{"formula": "amorphous In-Ga-Zn-O (In:Ga:Zn = 5:1:3)", "case": "O atom (bonded to 4 In; 3.51 Å from the defect) at interstitial H (charge -1; as a hydroxyl; nearest metals Ga at 2.4 Å, In at 2.4 Å, In at 2.7 Å, Ga at 2.9 Å and In at 2.9 Å)", "xc": "HSE06 on r²SCAN geometries", "remark": "such values missed their lab check; a learned potential made the glass; the structure isn't a minimum in HSE06; metals trap two of the electrons, and in HSE06 such forms are almost never as stable as charge +1; includes a lasting rearrangement of the glass", "¹⁷O quadrupolar coupling constant C_Q [MHz]": 2.85}
{"formula": "one Ni atom on suspended single-layer 1H-TaS₂ containing one Ta vacancy", "xc": "RPBE on rev-vdW-DF2 geometries", "remark": "the same calculation in r2SCAN+rVV10 missed its lab check", "−ΔE_ads at the most stable site, relative to the free atom [eV]": 6.70, "energy of the transition state for crossing the sheet, with the free atom as zero [eV]": -6.32, "energy at the global minimum site vs. adatom on the pristine sheet [eV]": -3.25, "energy change from an adatom on the pristine sheet to the transition state for crossing the sheet [eV]": -2.87}
{"formula": "Sn-doped InGaZnO₄ (R3m, 25% of In sites substituted, 3.1×10²¹ cm⁻³)", "case": "host crystal with unmixed Ga and Zn layers at its undoped r2SCAN lattice constants, regularly spaced neutral dopants, without spin-orbit effects", "xc": "LAK on r²SCAN geometries", "remark": "the same calculation in HSE06 missed its lab check; the Fermi level is uncertain", "Fermi energy E_F above the valence-band maximum (VBM) [eV]": 3.658, "energy upshift ΔE of the fundamental absorption edge [eV]": 1.685}
{"formula": "amorphous In-Ga-Zn-O (In:Ga:Zn = 5:1:6)", "case": "Zn atom (neighbours O at 1.91, 1.94 and 2.01 Å; H at 1.68 Å; nearest metal Zn at 2.91 Å; 1.68 Å from the defect) at interstitial H (charge -1; as H on metal; nearest metals Zn at 1.7 Å, In at 2.0 Å, In at 2.8 Å, In at 3.0 Å and Zn at 3.1 Å)", "xc": "LAK ΔSCF on r²SCAN geometries", "remark": "not checked against measurements; a learned potential made the glass; usually not the lowest form at this charge; without the cell's charged background, about 0.2 eV higher per unit of positive charge", "Zn 2p core-level shift (CLS) from the mean Zn binding energy in the pristine film [eV]": -0.10}
{"formula": "NiCuSb₂", "sg": "P-3m1", "xc": "r²SCAN + Boltzmann transport with electron-phonon scattering", "remark": "this method missed its lab check on Hall coefficients for a constant mean free path; may not be converged", "295 K ordinary Hall coeff. (low field, B along a, − for electrons, + for holes) [×10⁻¹⁰ m³/C]": -0.038, "weak-field ordinary Hall constant at 295 K for a c-axis field (positive if hole-like) [×10⁻¹⁰ m³/C]": -0.199, "directionally averaged low-field Hall coefficient R_0 at T = 295 K [×10⁻¹⁰ m³/C]": -0.092, "phonon-limited Hall mobility at 295 K from direction-averaged transport coefficients [cm²/Vs]": 1.0}
{"formula": "amorphous In-Ga-Zn-O (In:Ga:Zn = 2:1:1)", "case": "Ga atom (bonded to 4 O; 2.91 Å from the defect) at an O vacancy (charge 0; the missing O was bonded to 1 In, 1 Ga and 1 Zn; nearest metals Zn at 1.5 Å, Ga at 1.7 Å, In at 2.1 Å, Ga at 2.9 Å and Zn at 3.5 Å)", "xc": "r²SCAN", "remark": "not checked against measurements; a learned potential made the glass; with the core hole its sign may differ", "initial-state Ga 1s core-level binding energy shift relative to the Ga average in the defect-free film [eV]": 0.25, "Ga 1s BE shift (initial state only, same atom, defective minus pristine) [eV]": -0.16}
{"formula": "a 6-atom Cu cluster on α-cristobalite SiO2(101) with 4.9 Si-H per nm²", "case": "lowest form found, unreacted with the surface", "xc": "HSE06+D3(BJ)//r²SCAN+rVV10", "remark": "the same calculation in r2SCAN+rVV10 missed its lab check; rests on an intact structure that is metastable against reacting with the surface", "−E_form per atom of the adsorbed cluster, relative to isolated adatoms (positive = stable) [eV]": 1.78, "binding energy per atom relative to free atoms (positive = bound) [eV]": 1.93, "energy to split into supported clusters of 4 and 2 atoms [eV]": 2.43}
{"formula": "gas-phase reaction SiH2(py) → SiH2 + pyridine", "case": "py: pyridine", "xc": "a collision-limit estimate on PBE0-D3(BJ)", "remark": "not checked against measurements", "log10 of an upper bound on the high-pressure rate constant in s⁻¹ at 200 °C": 1.5, "log10 of an upper bound on the high-pressure rate constant in s⁻¹ at 300 °C": 4.3, "log10 of an upper bound on the high-pressure rate constant in s⁻¹ at 400 °C": 6.2}
{"formula": "initially clean asymmetric-dimer Si(100)-p(2×2) with HBr added to a coverage of 1.7 × 10¹⁴ cm⁻²", "case": "recoil ejection of Br from the surface, topmost Br, bonded to 1 surface Si atom, initial velocity along the outward normal, 1.18 nm² supercell, T = 0 K", "xc": "RPBE on r²SCAN geometries", "remark": "the same calculation in r2SCAN missed its lab check on differences between elements' cohesive energies", "E_removal (neutral Br to infinite separation, unrelaxed) [eV]": 3.32}
{"formula": "electron-impact dissociative attachment of SnCl₂I gas forming SnCl₂ and I⁻", "xc": "r²SCAN-D4//ωB97X-D3(BJ)", "remark": "not checked against measurements", "thermochemical threshold E_th(0 K) [eV]": -2.06}
{"formula": "beta-Si₃N₄", "sg": "P6₃/m", "case": "Si–vacancy complex (Si_N–Vac_N), charge -3, spin 1/2, on the N site with 3 Si at a mean 1.74 Å and the N site with 3 Si at a mean 1.74 Å, about C1 symmetry, nucleus: Si with 4 N at 1.69 to 1.75 Å, 5.23 Å from the atom with the most spin", "xc": "r²SCAN on HSE06 geometries", "remark": "the isotropic part lacks core polarization", "²⁹Si Fermi contact term [MHz]": -53.3, "silicon-29 dipolar hyperfine coupling constant (A∥ − A_iso)/2 [MHz]": -2.28}
{"formula": "gas-phase ion-pair formation e⁻ + SiMe(OEt)3 → Si(OEt)3⁺ + CH3⁻ + e⁻", "xc": "PBE0-D3(BJ)//ωB97X-D3(BJ)", "remark": "not checked against measurements", "thermochemical threshold E_th(0 K) [eV]": 9.94}